First-principles data

[hybrid DFT (HSE06)] a Si vacancy near the interface of SiO2 on the polar faces of 4H-SiC, 3.8 Å into the 4H-SiC from interface 2, the C face, (000-1), of 4H-SiC against SiO2, at a site bonded to 4 C (remark: one site in one model; this method missed its lab check): transition level above valence band of 4H-SiC (-1/-2) = 2.44 eV, transition level below conduction band of 4H-SiC (-1/-2) = 0.69 eV, transition level above valence band of amorphous SiO2 (-1/-2) = 4.85 eV, transition level below conduction band of amorphous SiO2 (-1/-2) = 2.62 eV, transition level above valence band of 4H-SiC (-2/-3) = 2.93 eV, transition level below conduction band of 4H-SiC (-2/-3) = 0.20 eV